Simulation summary

When the aqueous cleavage of the Si-Si bond of SiH(SiH3)2-SiH3 (a cluster model of silicon) by HF with H3O⁺ (3 further explicit waters, etchant at 1 mol/L, its parts already together, an alternative to the lowest path found, direct path with no adduct) is calculated with LC-ωPBE-D3(BJ)/SMD//B3LYP-D4 (remark: this method missed its lab check), the Δ‡G at 25 °C (greatest increase from the reactants or any preceding local minimum) is 162.3 kJ mol⁻¹.